Computed values

We ran HSE06 on O vacancy with added H near the amorphous SiO2/amorphous InGaZnO4 interface (0.8 Å into the a-InGaZnO4 from interface 1) (remark: one site in one model; a lower structure may be missing; the passivant doesn't stay bonded at the defect; includes a wider rearrangement of the stack; not checked against measurements) and found that its binding energy (positive if bound) relative to a free H atom (Fermi level at the VBM of amorphous InGaZnO4) is 5.74 eV, its binding energy (positive if bound) relative to a free H atom (Fermi level at mid-gap of amorphous InGaZnO4) is 4.43 eV and its binding energy (positive if bound) relative to a free H atom (Fermi level at the CBM of amorphous InGaZnO4) is 3.12 eV.
We ran scalar-relativistic Hartree-Fock on a free pair of neutral copper and ruthenium atoms (lowest-energy electronic solution found, vs. two non-interacting atoms) (remark: not checked against measurements) and found that its interaction energy (0.3 Å apart) is 8121.6 eV, its interaction energy (0.35 Å apart) is 5460.3 eV, its interaction energy (0.4 Å apart) is 3778.0 eV, its interaction energy (0.45 Å apart) is 2701.6 eV, its interaction energy (0.5 Å apart) is 1988.2 eV and its interaction energy (0.6 Å apart) is 1043.7 eV.
When an unsupported (110) film with a thickness of 0.9 nm, made of cubic W (Im-3m, cubic) (4 monolayers) is calculated with r2SCAN, the density of states at the Fermi level is 0.626 states/(eV atom).
When an In atom (bonded to 5 O; to 6 O without the defect; 2.71 Å from the defect) at an O vacancy (charge +2; the missing O was bonded to 3 In and 1 Ga; nearest metals In at 2.1 Å, Ga at 2.1 Å, In at 2.4 Å, In at 2.7 Å and Ga at 3.1 Å) in indium gallium oxide (amorphous, 2 In per 1 Ga) is calculated with r2SCAN (remark: such values missed their lab check, which had only other elements; a learned potential made the glass), the quadrupole coupling C_Q of ¹¹⁵In is 250 MHz and the field-gradient asymmetry η is 0.62.
We ran PBEsol + transition-state theory with r2SCAN vibrations on Si on Sc's site paired with one Sc vacancy in ScSi (Cmcm) (remark: the same calculation in r2SCAN missed its lab check on diffusion in compounds; its lowest form is 2 × Sc vacancy plus Si interstitial; a lower path may exist) and found that its log10 of the defect's own diffusion coefficient in cm²/s at 300 °C (along a) is -18.1.
When N_O in amorphous In-Ga oxide (In:Ga = 1:5) (at an O site with original bond lengths of 1.87 and 1.89 Å (Ga–O) and 2.13 Å (In–O), E_F at the CBM, relative to ½N2 and ½O2) is calculated with r2SCAN (remark: a learned potential made the glass; not checked against measurements, and a related check on crystals missed; one site in one model), the formation energy (charge +1) is 5.47 eV and the formation energy (charge -1) is 3.53 eV.
We ran rev-vdW-DF2//r2SCAN+rVV10 on the reaction NMe2* → MeN=CH2* + H* (ligand's decomposition on a metal; following HNMe2 → NMe2* + H) on bare Rh(111) (0.99 nm² cell) (remark: not checked against measurements; its electronic state is in doubt; r2SCAN+rVV10's magnetism here may be an artefact) and found that its reaction energy is -0.27 eV.
When a Ga atom (bonded to 4 O; 2.63 Å from the defect) at interstitial H (charge -1; as a hydroxyl; nearest metals Zn at 2.5 Å, Ga at 2.6 Å, In at 2.8 Å, In at 2.9 Å and In at 3.0 Å) in amorphous In-Ga-Zn oxide (In:Ga:Zn = 2:3:1) is calculated with r2SCAN (remark: such values missed their lab check; a learned potential made the glass; metals trap two of the electrons, and in HSE06 such forms are almost never as stable as charge +1; includes a lasting rearrangement of the glass; the sign means little, as η is near 1), the quadrupole coupling C_Q of ⁷¹Ga is -19.9 MHz and the field-gradient asymmetry η is 0.98.
When polar orthorhombic (Pca21) Hf0.5Zr0.5O2 with W on 12.5% of the cation sites and compensating vacancies on 6.25% of the cation sites (stress-free, one quasi-random Zr14Hf12W4O64 cell) is calculated with LDA (remark: not checked against measurements; uncertain, as one strain is very soft), the Hill bulk modulus is 101 GPa and the Hill shear modulus is 44 GPa.
We ran ωB97M-V//ωB97X-D3(BJ) on the gas-phase dissociation GeMe3(NSi2H6) → GeMe3 + NSi2H6 (remark: not checked against measurements) and found that its bond dissociation energy at 0 K is 4.18 eV.
We ran HSE06 on r2SCAN geometries on a Zn atom (bonded to 4 O at 1.89 to 2.32 Å) in a-InGaZnO4 at a low density of 4.75 g/cm³ (sample 3, generated by quenching, no defect introduced) (remark: such values missed their lab check; a learned potential made the glass) and found that its quadrupole coupling C_Q of ⁶⁷Zn is 38.1 MHz.
We ran r2SCAN+rVV10 on ZrCp(NMe2)3 adsorbed on AlN(0001), with NH2 on three in four of the top Al atoms and NH3 on the rest (molecular adsorption, coverage 1.00 nm⁻²) (remark: the slab has an unscreened polarization field) and found that its net Bader charge on the adsorbate is -0.01 e and its vacuum level shift on adsorption is -0.05 eV.
When gaseous RhF2⁻ (anion of: rhodium difluoride) is calculated with ωB97M-V//ωB97X-D3(BJ), the ground-state spin multiplicity is 3.
We ran r2SCAN on an O atom (bonded to 3 Ga at 1.84 to 1.94 Å) (the 3rd highest in coupling of 3 such) in gallium zinc oxide (amorphous, 5 Ga per 1 Zn) (sample 1, generated by quenching, no defect introduced) (remark: such values missed their lab check; a learned potential made the glass) and found that its quadrupole coupling C_Q of ¹⁷O is 5.78 MHz and its field-gradient asymmetry η is 0.25.
When a free pair of neutral tin and bismuth atoms (lowest electronic state found, classical scattering, repulsive part of the potential, vs. center-of-mass energy) is calculated with scalar-relativistic ωB97M-V (remark: not checked against measurements), the momentum-transfer cross section (at 100 eV) is 5.99 Å², the momentum-transfer cross section (at 300 eV) is 3.98 Å², the momentum-transfer cross section (at 1000 eV) is 2.33 Å² and the momentum-transfer cross section (at 3000 eV) is 1.30 Å².
When gaseous RuCl3⁺ (cation of: ruthenium trichloride) is calculated with ωB97M-V//ωB97X-D3(BJ), the ground-state spin multiplicity is 3.
When a Hf atom (bonded to 4 Cl, and to Ge of the surface) of intact adsorbed HfCl4 on bare Ge(100) slab with p(2×2) dimer buckling (adsorption density 0.78 nm⁻²) is calculated with r2SCAN on r2SCAN+rVV10 geometries (remark: less sure, as electrons probably drifted into a level that the hole pulls down), the Bader charge of Hf (with the core hole, counting its charge) is 2.01 e and the adsorbate's gain of Bader electrons with the core hole (which overstates the charge transfer) is 0.64.
When (cyclopentadienyl)tris(dimethylamido)hafnium adsorbed on a full inhibitor layer of methanesulfonic acid (bound by MeSO3H + NH2* → CH3SO3* + NH3; 3.4 per nm²) on non-crystalline Si3N4 with 4.3 surface NH2 and 4.3 surface NH per square nanometer (10 Pa gas pressure, 1.16 nm² cell) is calculated with transition-state theory on r2SCAN+rVV10 (remark: not checked against measurements; one patch of a glass that a learned potential made; the slab has a lower form; with estimated vibrations), the log10 of the equilibrium fractional coverage by the intact molecule, ignoring reactions (250 °C) is -8.4.
We ran HSE06 on r2SCAN geometries on an O atom (bonded to 2 In and 2 Zn; 3.21 Å from the defect) at an O vacancy holding two H (charge 0; as two H on metals; the missing O was bonded to 2 In and 2 Zn; nearest metals Zn at 1.8 Å, In at 2.2 Å, In at 2.4 Å, Zn at 3.0 Å and Ga at 3.4 Å) in amorphous mixed oxide of indium, gallium and zinc in the atomic proportions 1:1:2 (remark: such values missed their lab check; a learned potential made the glass) and found that its quadrupole coupling C_Q of ¹⁷O is -2.43 MHz.
When the Langmuir–Hinshelwood step EtCp_ad + O_ad → cyclo[C(CHCH3)CHCHCHCH]_ad + OH_ad on Ir(211) is calculated with harmonic transition-state theory on optB88-vdW//rev-vdW-DF2 (remark: the same calculation in rev-vdW-DF2 missed its lab check on barriers), the log10 of the forward rate constant in s⁻¹ (200 °C, per site at unit coverages) is -3.1, the log10 of the forward rate constant in s⁻¹ (300 °C, per site at unit coverages) is -0.3, the log10 of the forward rate constant in s⁻¹ (400 °C, per site at unit coverages) is 1.6 and the log10 of the backward rate constant in s⁻¹ (300 °C, per site at unit coverages) is -2.0.
When a Zn atom (neighbours O at 1.91, 1.94, 1.98 and 2.08 Å; nearest metal Ga at 2.88 Å) in amorphous mixed oxide of indium, gallium and zinc in the atomic proportions 3:1:2 (sample 6, generated by quenching, no defect introduced) is calculated with r2SCAN (remark: not checked against measurements; a learned potential made the glass), the initial-state Zn 1s binding-energy shift (relative to its element's mean in the defect-free film) is -0.35 eV.
When the gas-phase dissociation InOI⁻ → InI + O⁻ is calculated with ωB97M-V//ωB97X-D3(BJ) (remark: not checked against measurements), the dissociation energy at 0 K is 2.91 eV.
We ran HSE06 on a Ta_Hf center in orthorhombic hafnium oxide HfO2 (Pca21, orthorhombic) (charge-state-specific ground-state geometry) (remark: the supercell may bias an open shell's anisotropy; not checked against measurements) and found that its change in formation energy at a hydrostatic volume change of -1.5% (charge 0) is -38 meV, its change in formation energy at a hydrostatic volume change of +1.5% (charge 0) is 39 meV, its change in formation energy at -2% biaxial strain in the (001) plane (charge 0) is -101 meV, its change in formation energy at +2% biaxial strain in the (001) plane (charge 0) is 55 meV, its change in formation energy at -1% strain under uniaxial stress along [100] (charge 0) is -27 meV and its change in formation energy at +1% strain under uniaxial stress along [100] (charge 0) is 9 meV.
When the gas-phase dissociative ionization e⁻ + Si(OEt)3 → Si(OEt)2⁺ + OEt + 2 e⁻ is calculated with B2GP-PLYP-D3(BJ)//ωB97X-D3(BJ) (remark: not checked against measurements; a structure keeps a stray imaginary mode), the thermochemical threshold energy at 0 K is 11.07 eV.
When H_i in a-In-Ga-Zn-O (In:Ga:Zn = 2:1:3) (charge: +1, species: hydroxyl, metal neighbors of O: In 2.12 Å, Zn 2.24 Å, In 2.28 Å, H to next O: 1.65 Å) is calculated with r2SCAN (remark: a learned potential made the glass; this method's wavenumbers just missed their lab check), the harmonic O-H stretch wavenumber is 2857 cm-1, the O-H bond length is 1.009 Å and the Bader charge of H is 0.62 e.
We ran r2SCAN + T-matrix on a Fe_Al center in alpha-Al2O3 (R-3c, rhombohedral) (charge q = 0, 2S = 5) (remark: not checked against measurements; leaves out scattering by the defect's spin or reorientation) and found that its resonant phonon-scattering frequency is 6.1 THz.
When a perfect crystal of fcc Cu (pulled normal to (310) at 0 K with the lateral lattice held and no shear, in its smallest cell, which allows no slip) is calculated with RPBE (remark: not checked against measurements), the ideal tensile strength (the highest normal stress) is 18.2 GPa.
We ran HSE06 on an amorphous ZrO2 layer deposited on amorphous Al2O3 (interface #1) (remark: one small model of the interface; this method missed its lab check) and found that its valence band offset (VBM of amorphous ZrO2 less that of amorphous Al2O3) is 0.05 eV and its conduction band offset (CBM of amorphous Al2O3 less that of amorphous ZrO2) is 0.32 eV.
We ran HSE06 on oxygen vacancy in amorphous In–Ga–Zn–O (In:Ga:Zn = 3:2:1) (number of atoms: 174, sample index: 3) (remark: a learned potential made the glass; not checked against measurements; corrected for the glass's own relaxation) and found that its long-range migration barrier from the deepest site (charge +2) is 1.19 eV.
We ran PBEsol + Boltzmann transport with a constant mean free path on tetragonal calcium palladium antimonide Ca2Pd3Sb4 (I4/mmm, tetragonal) (cell and coordinates from the r²SCAN meta-GGA) (remark: not checked against measurements) and found that its transverse orbital magnetoresistance Δρ/ρ (averaged over three axes, with field times mean free path at 100 T nm) is 4.9 %, its transverse orbital magnetoresistance Δρ/ρ (averaged over three axes, with field times mean free path at 1000 T nm) is 84 %, its longitudinal orbital magnetoresistance Δρ/ρ (averaged over three axes, with field times mean free path at 100 T nm) is 1.6 % and its longitudinal orbital magnetoresistance Δρ/ρ (averaged over three axes, with field times mean free path at 1000 T nm) is 16 %.
We ran HSE06 + Boltzmann transport with a constant mean free path on tetragonal platinum zinc arsenide Pt5ZnAs (P4/mmm, tetragonal) (cell and coordinates from the r²SCAN meta-GGA) (remark: the same calculation in r2SCAN missed its lab check) and found that its apparent carrier density from the size of the mean Hall coefficient at 295 K is 1.32 ×10²² cm⁻³ and its Hall mobility at 295 K per nm of mean free path is 3.03 cm²/(V s).
We ran PW6B95-D3(BJ)//ωB97X-D3(BJ) on the gas-phase ligand exchange MoOF4 + SiH(CH3)3 → MoH(O)F3 + SiF(CH3)3 (remark: not checked against measurements) and found that its reaction enthalpy at 298 K is -42.6 kJ/mol.